DFT results

With SCAN, we obtain for Ta5TiC3Si3 (Cm, monoclinic) a density of states within about 0.4 eV of the Fermi energy of 0.395 states/eV per atom. With DFT-PBEsol, we obtain for LuScAl4O8 (C2/m, monoclinic) a density of states within about 0.4 eV of the Fermi energy of 0.259 states/eV per atom. Calculations on Rh3Te8 (R-3, rhombohedral) (-2.25% uniaxial strain along [1-100]) with DFT-PBEsol yield a density of states within about 0.4 eV of the Fermi energy of 0.336 states/eV per atom, an elastic strain energy of 4.332 meV/atom and a longitudinal stress in uniaxial tension (+) or compression (−) of -2.531 GPa. With DFT-PBE, we obtain for Hf2Zr3TiN6 (Cm, monoclinic) (+1.5% biaxial strain in the (001) plane, other dimensions held) a density of states within about 0.4 eV of the Fermi energy of 0.358 states/eV per atom.